r²SCAN predicts that the recoil ejection of Hf from the surface of reconstructed bare monoclinic HfO2(001) with O then replaced by 2 Br at 0.9 per nm² (Hf kicked along the outward surface normal, bonded by 5 Hf-O and 1 Hf-Br bonds, 1.92 Å beneath the topmost atom, 1.06 nm² supercell, T = 0 K) (remark: not checked against measurements) has an unrelaxed removal energy of neutral Hf (all atoms fixed) of 23.61 eV.